Calculated properties

Within r2SCAN+rVV10, Nd4O4Se3 [Amm2] is found to have an elastic shear modulus of 33 GPa and a Young modulus of 89 GPa.